Q: What does r2SCAN give for HgPbZn2Te4 (C2/m)?
A: The lattice constant a is 14.35 Å, the lattice constant b is 4.228 Å, the lattice constant c is 7.292 Å, the density is 7.986 g/cm³, the mean distance to the nearest neighbour is 2.925 Å and the β of the conventional cell is 99.70 °.

Q: What does r2SCAN+D3(BJ) give for ordered W0.75Mo0.25SeTe (Pm) (-3% biaxial strain parallel to (001))?
A: The lattice constant a is 5.920 Å, the lattice constant b is 3.283 Å, the lattice constant c is 14.34 Å, the density is 8.783 g/cm³, the mean distance to the nearest neighbour is 2.605 Å and the shortest distance from W to its first shell of neighbours is 2.499 Å.